compound, symmetry, system, theory, result
β-B₆O, -, -, r²SCAN, heat of formation -0.75 eV per atom
As₂BaPt, "Cmcm, #63", -, r²SCAN, crystal density 8.52 g/cc; energy relative to the most stable decomposition products 27 meV/atom; cohesive energy 4.33 eV per atom; N(E_F) 0.32 per eV per atom
Sr8O7(O2), R-3m, -, r²SCAN, crystal density 4.84 g/cc; energy relative to the most stable decomposition products 71 meV/atom; cohesive energy 5.10 eV per atom
H₂LiPd, "I4₁/amd, #141", -, r²SCAN, magnetization M 0.00 Bohr magnetons per atom
Mn2Rh3Bi, P4/nmm, -, r²SCAN, magnetization M 1.67 Bohr magnetons per atom
Zr2Re3Os, R-3, (10-11) surface, r²SCAN, specific surface energy 3.03 J/m^2
Hf₅La₃N₁₀Y₂, "C2/m, #12", -, r²SCAN, compression modulus 203 GPa
InN₄NbZn₂, "Pm, #6", -, r2SCAN+rVV10, heat of formation -0.41 eV per atom